LDA gives a neutral N-on-In antisite (site 1 of 6) in In6NP5 (P3m1) (36-atom cell, from the pure elements) a formation energy of 3.30 eV.